Computed values

We ran GGA-PBEsol on neutral antisite mercury on the tellurium sublattice (HgTe) (next to 3 Cd and 1 Hg) in ordered Cd0.8Hg0.2S0.6Te0.4 in Cm, no. 8 (relative to the pure elements, supercell of 30 atoms) and found that its E_f is 1.8 eV. We ran v2-sregTM on a nanosheet of Hf2TaSe6 in R-3, no. 148 (layer count 3) and found that its theoretical band-gap energy is 0.0 eV. When indium at the germanium position (InGe) (site 4 of 5) in ordered Sn0.1Ge0.9 in Cm, no. 8 (substituted fraction x = 1/27) is calculated with MACE-MPA-0 (machine-learned potential), the substitution energy E_sub is 0.5 eV. We ran WC on Te substituting for I (site 1 of 2) in KScTl2I6 in R3 (1 in 18) and found that its total spin moment m_s of the cell is 1 Bohr magnetons and its largest single-site spin moment (m_max) is 0.525 Bohr magnetons.